Calculated properties

Compound & Space group & Case & Theory & Remark & Result & measured \\
\hline
Ge2ZrF8 & C2/m & isolated sheet, 1L nanosheet & rVV10 & - & valence band maximum below the vacuum level 7.31 eV & - \\
(100)-oriented GaZnTiZr surface & I-4m2 & 8.3-Å-thick slab & HSE06 & doubtful: it includes the strain energy of another functional's geometry & surface energy σ 1.75 J/m^2 & - \\
Li2MgIn & Fm-3m & - & rMS-RPBEl & doubtful: it includes the strain energy of another functional's geometry & enthalpy of formation -0.24 eV per atom & - \\
(100)-oriented Ni3Fe2Mn surface & C2/m & 14.9-Å-thick slab & r2SCAN & - & work function φ 4.08 eV & - \\
(100)-oriented Ir8Fe3 surface & C2/m & 4.1-Å-thick slab & HISS & - & magnetic moment 1.28 μB per atom & - \\
ordered MoSe0.5Te1.5 & C2/m & isolated sheet, 1L nanosheet & r2SCAN+rVV10 & doubtful & valence band maximum below the vacuum level 5.01 eV & - \\
(11-20)-oriented Al2AgAu2Mg surface & P-3m1 & 9.0-Å-thick slab & HSE06 & doubtful: it includes the strain energy of another functional's geometry & surface energy σ 0.94 J/m^2 & - \\
HfGa2Cd3O8 & P1 & Cd-site Ag (Ag_Cd) (site 3 of 3), substituted fraction x = 1/6 & HISS & - & theoretical HOMO-LUMO energy gap ΔEHL 2.171 eV; total spin moment per cell 1 Bohr magnetons; maximum spin magnetic moment on a single atom 0.503 Bohr magnetons & - \\
CaInGe & P63/mmc & neutral Ca vacancy (next to 6 Ge), 36-atom cell, from the pure elements & LDA & doubtful: it includes the strain energy of another functional's geometry & formation energy 2.79 eV & - \\
(11-20)-oriented VNbTa2N4 surface & P-6m2 & 5.8-Å-thick slab & SevenNet-0 (machine-learned potential) & - & surface energy σ 1.85 J/m^2 & - \\
(100)-oriented AlCo2YC surface & Cmcm & 7.6-Å-thick slab & HSE12s & - & theoretical bandgap energy 0.00 eV & - \\
(101)-oriented Au4Sr5Ge surface & P4/mmm & 11.0-Å-thick slab & PBEsol & - & surface energy σ 0.81 J/m^2 & - \\
AlZn2Ag9 & P4/mmm & neutral Zn-on-Ag antisite (Zn_Ag) (site 2 of 4), 24-atom supercell, elemental reference states & HSE06 & doubtful: it includes the strain energy of another functional's geometry & formation energy 0.01 eV & - \\
RuMo3 & Pm-3n & Ru-site Ag (Ag_Ru), substituted fraction x = 1/8 & rMS-RPBEl & doubtful: it includes the strain energy of another functional's geometry & substitution energy E_sub 1.47 eV & - \\
Mg5AgSn4 & P4/mmm & (110) surface, 9.4 Å film & WC & - & work function φ 3.91 eV & - \\
MoWZrS6 & Cm & isolated sheet, 1L nanosheet & HSE06+D3 & - & cleavage energy 0.32 J/m^2 & - \\
AgNa2SbBr6 & R3 & Br-site S (S_Br) (site 1 of 2), substituted fraction x = 1/24 & r2SCAN+D3(BJ) & doubtful: it includes the strain energy of another functional's geometry & substitution energy E_sub 1.77 eV & - \\
GaNi4Zr & F-43m & Ga-site Pb (Pb_Ga), substituted fraction x = 1/4 & r2SCAN & - & substitution energy E_sub 1.35 eV & - \\
(100)-oriented ordered Sr0.2Ca0.8S surface & C2/m & 5.8-Å-thick slab & HSE06 & - & surface energy σ 1.32 J/m^2 & - \\
(010)-oriented Al3CuY2 surface & Cm & 4.4-Å-thick slab & r2SCAN & - & average nearest-neighbour interatomic distance 2.659 angstrom; film thickness measured between the outermost atomic centers 2.474 angstrom; shortest interatomic distance 2.433 angstrom & - \\
Pt3S2Se2Te2 & P3m1 & S-site As (As_S) (site 2 of 2), substituted fraction x = 1/8 & LDA & doubtful: it includes the strain energy of another functional's geometry & substitution energy E_sub -0.07 eV & - \\
(110)-oriented tin disulfide surface & I-42d & 10.1-Å-thick slab & r2SCAN & - & theoretical bandgap energy 1.98 eV & SnS2 (P-3m1): band gap = 2.28 eV (single crystal, p-type, halogen-free vapor transport, 5% excess sulfur) \\
SnAg2BeTe4 & I-4 & - & HSE06 & - & mean atomic volume 30.3 Å³ per atom & - \\
WCr & Imma & (001) surface, 4.3 Å film & r2SCAN & - & average nearest-neighbour interatomic distance 2.440 angstrom; film thickness measured between the outermost atomic centers 1.985 angstrom; shortest interatomic distance 2.440 angstrom & - \\
ordered Sn0.25Ge0.75O2 & C2 & Ge-site Sb (Sb_Ge) (site 2 of 2), substituted fraction x = 1/6 & r2SCAN & - & substitution energy E_sub 2.33 eV & - \\
TiMo6 & Fmmm & (100) surface, 7.8 Å film & r2SCAN+SOC & - & theoretical bandgap energy 0.00 eV & - \\
ThIr2Ge2 & P4/nmm & - & PBEsol & - & enthalpy of formation -0.83 eV per atom & - \\
Sr3BeN2O & P4/mmm & (110) surface, 5.3 Å film & HISS & doubtful: it includes the strain energy of another functional's geometry & surface energy σ 0.57 J/m^2 & - \\
Rh3ZrGe2 & P63/mmc & neutral interstitial O (O_i), 36-atom supercell, elemental reference states & mBEEF & doubtful: it includes the strain energy of another functional's geometry & formation energy -1.48 eV & - \\
Al6CuTi & P4/mmm & Ti-site Mg (Mg_Ti), substituted fraction x = 1/4 & PBEsol & - & density of electronic states g(E) within roughly 0.4 eV on either side of the Fermi level 0.454 states/eV per atom & - \\
silicon carbide & - & Si-site P (P_Si) in a sheet, 6.25% P-doped & HISS & - & total spin moment per cell 1 Bohr magnetons; maximum spin magnetic moment on a single atom 0.168 Bohr magnetons & - \\
Y6N5F & - & (010) thin film, approximately 10 Å thick, {110} in cubic notation & mBEEF & - & theoretical bandgap energy 0.00 eV & - \\